Computed values

* wurtzite AlN (P63mc), Li on Al's site next to S on N's site, charge 0, spin 1/2, about Cs symmetry, nucleus: S with 1 Li at 2.17 Å and 3 Al at 2.19 to 2.26 Å, part of the defect, 3.12 Å from the atom with the most spin: r²SCAN on HSE06 geometries (remark: the isotropic part lacks core polarization) isotropic ³³S hyperfine coupling a 11.8 MHz, axial ³³S hyperfine coupling b (A∥ = a + 2b) 4.78 MHz
* wurtzite ZnO (P63mc), Cu on Zn's site next to S on O's site, charge 0, spin 1/2, about Cs symmetry, nucleus: S with 1 Cu at 2.22 Å and 3 Zn at 2.25 to 2.26 Å, part of the defect, 2.22 Å from the atom with the most spin: r²SCAN on HSE06 geometries (remark: the isotropic part lacks core polarization) isotropic ³³S hyperfine coupling a 40.5 MHz, axial ³³S hyperfine coupling b (A∥ = a + 2b) 15.2 MHz